Formula; Symmetry; Case; Method; Remark; Result
In2Al2PAs3; Amm2, no. 38; tin substitutional on arsenic (Sn_As) (site 1 of 2), on 1 of 12 sublattice sites; DD-RSH-CAM; -; "calculated max. energy gap near EF 0.552 eV; calculated gap between the highest occupied and lowest unoccupied levels 0.000 eV"
Ta5NbMo6; Immm; -; PET-OMat-S (machine-learned potential); -; volume 17 A^3/atom
InGa2AlP4; I-4, no. 82; zinc substitutional on aluminum (Zn_Al), on 1 of 5 sublattice sites; r2SCAN; -; "a-axis length 5.575 Å; lattice constant c 11.09 Å; average distance from the dopant site to its 4 nearest neighbors 2.373 Å; relative change in volume per atom -0.177 %"
Nb3VN4(11-20) slab; P3m1, no. 156; 6.2 Å slab; r2SCAN+SOC; doubtful: it includes the strain energy of another functional's geometry; γ_surf 1.4 J m-2